We ran r2SCAN on a neutral missing S atom (V$_{S}$) in MgBaS$_2$O$_8$ (space group No. 148) (48-atom cell, from the pure elements) and found that its energy of formation is 13.87 eV.